compound, space group, system, functional, result
monoclinic Eu2(CN2)Br2, C2/m, -, r2SCAN meta-GGA, CBM effective mass 1.30 m₀
tetragonal Cu2MgSnSe4, I-4, -, r2SCAN with spin–orbit coupling, spin-orbit splitting energy Δ0 of the valence band 0.12 eV; energy separation of the spin-split valence bands 0.00 meV; conduction-band spin splitting 0.00 meV; SOC-induced spin-splitting parameter α (conduction band) 0.09 eV Å
monoclinic Na2Pb3Br8, C2/m, -, HSE06 hybrid DFT, "computed smallest direct band-gap energy Eg,dir 3.81 eV; bandgap calculated with spin–orbit coupling (SOC) 3.25 eV; computed Eg^dir (with SOC) 3.25 eV"
LaAuO, P4/nmm, -, r2SCAN shifted to the HSE06 gap, computed absorption edge offset above Eg 0.51 eV; direct-transition absorption onset at α = 10 × 10⁴ cm⁻¹ 0.94 eV; direct-transition absorption coefficient α(589 nm) 34 per μm; ideal PCE at 0.5 μm absorber thickness (direct transitions only) 6.3 %
orthorhombic Nd3Ru2Ge2, Pbcm, 99Ru Mössbauer spectrum, r2SCAN meta-GGA, isomer shift (IS) at the Ru site relative to Ru metal -0.22 mm/s; Ru quadrupole interaction eQV_zz 1.20 mm/s; EFG Vzz (Ru) 15.5 ×10²¹ V/m²; ηQ(Ru) 0.45
rhombohedral K4NaF6, R-3c, -, r2SCAN meta-GGA, spontaneous magnetization 0.063 T; P(EF) -100 %
trigonal Ac6CdSi2S14, P3, -, r2SCAN+rVV10, average QTAIM atomic volume of Cd 16.6 Å³; average QTAIM atomic volume of Ac 24.0 Å³; average QTAIM atomic volume of Si 5.5 Å³; average QTAIM atomic volume of S 29.3 Å³
orthorhombic AgAu5Zn2, Pbam, -, r2SCAN meta-GGA, n(Ag 4d) per atom summed over filled states 9.9; centroid of the occupied Ag 4d PDOS (EF = 0) -5.05 eV; n(Au 5d) per atom summed over filled states 9.8; centroid of the occupied Au 5d PDOS (EF = 0) -4.80 eV; n(Zn 3d) per atom summed over filled states 10; centroid of the occupied Zn 3d PDOS (EF = 0) -7.85 eV
K2Cr2PuS6, C2/m, -, r2SCAN meta-GGA, average QTAIM atomic volume of K 21.7 Å³; average QTAIM atomic volume of Cr 10.0 Å³; average QTAIM atomic volume of Pu 18.7 Å³; average QTAIM atomic volume of S 28.7 Å³
triclinic C13H13BrO4S, P-1, -, r2SCAN+rVV10, hole effective mass mh* at 21° to the [10−1] axis 1.8 m₀; hole effective mass mh* at 12° to the [101] axis 5.7 m₀; effective hole mass at 3 degrees from the direction perpendicular to the a–c plane 27 m₀
Hf5Rh6In, Immm, -, r2SCAN meta-GGA, ρλ figure of merit along the worst transport axis 26.1 ×10⁻¹⁶ Ω m²
monoclinic RbPdSe, C2/m, -, r2SCAN+rVV10, mean Bader charge on rubidium atoms 0.78 e; mean Bader charge on palladium atoms -0.10 e; mean Bader charge on selenium atoms -0.69 e
MgMnGaO4, P4122, -, r2SCAN+U, V/N 10.3 Å3/atom
MnNb3Se8, P-6m2, -, r2SCAN+rVV10, heat of formation -0.90 eV atom⁻¹
PdAgAuAl, P4mm, -, r2SCAN meta-GGA, EFG Vzz (Pd) 2.31 ×10²¹ V/m²; ηQ(Pd) 0.00; absolute value of the nuclear quadrupole coupling constant of palladium 36.9 MHz; highest pure quadrupole resonance frequency of palladium 11.1 MHz; EFG Vzz (Ag) -1.83 ×10²¹ V/m²; ηQ(Ag) 0.00
La3CSe2, C2/c, -, r2SCAN+rVV10, ε2^inter(0.5 eV) 10; ε2^inter(0.75 eV) 2.1; ε2^inter(1 eV) 1.2; ε2^inter(1.25 eV) 1.6; ε2^inter(1.5 eV) 2.4; ε2^inter(2 eV) 5.4